r2SCAN meta-GGA predicts that Ga4AuPtSc2 (Amm2, No. 38) has a mean atoms-in-molecules (AIM) basin volume for Sc of 11.6 Å^3, a mean atoms-in-molecules (AIM) basin volume for Pt of 24.5 Å^3, a mean atoms-in-molecules (AIM) basin volume for Au of 24.3 Å^3 and a mean atoms-in-molecules (AIM) basin volume for Ga of 16.3 Å^3.
r2SCAN meta-GGA predicts that KCo2S2 (I4/mmm) has a maximum local spin magnetic moment μ_spin within a sphere of 2.20 Bohr magnetons.